## Bi1 Na2 Rb1 [Pmmn, orthorhombic]
HSE06 hybrid DFT results
computed VBM–CBM gap: 0.25 eV

## Ca4 Ge1 Te5 [I4, tetragonal]
r2SCAN meta-GGA results
computed VBM–CBM gap: 2.13 eV

## Cs1 H1 O7 S2(010) [P-1, triclinic], slab thickness = 7.6 Å
HISS+SOC results
computed VBM–CBM gap: 8.11 eV

## Pd5 Pt4 Zn4, film, in (110) orientation,, roughly 14 angstroms thick, using the ordered phase's crystallographic axes, outermost platinum atoms replaced by gold
HSE06 hybrid DFT results
computed VBM–CBM gap: 0.00 eV

## Ba2 Cu1 Zn1(10-10) [P6_3/mmc, hexagonal], slab thickness = 11.6 Å
HISS results
computed VBM–CBM gap: 0.00 eV

## MgHg4SeTe4 [Imm2], (010) surface, 4.6 Å film
DFT (PBEsol) results
computed VBM–CBM gap: 1.06 eV

## Ir2 Mg1 Sc3(110) [P4/mmm, tetragonal], slab thickness = 6.6 Å
rev-vdW-DF2 results
computed VBM–CBM gap: 0.00 eV

## Ru5 Ta4 Zn1(110) [P4/mmm, tetragonal], slab thickness = 8.9 Å
DFT-LDA results
computed VBM–CBM gap: 0.00 eV